BCoHO$_3$ [Cc]; DFT-r2SCAN; largest atomic moment: 2.46 μB; magnetisation: 0.00 T; lead of parallel spins over the best other order: -12.2 meV per magnetic atom
L21 Co$_2$HfSi; r2SCAN+rVV10; largest atomic moment: 1.17 μB; magnetisation: 0.45 T; size of the spin polarisation at Fermi level: 100 %; lead of parallel spins over the best other order: 147 meV per magnetic atom